{"formula": "CsHfVO5", "sg": "Pna21", "xc": "derived from HSE06, and from the study of self-trapping (r2SCAN, with the carrier's self-interaction removed), with any spin-orbit correction", "computed self-trapped electron level above the VBM (any SOC correction included in the gap) [eV]": 2.55}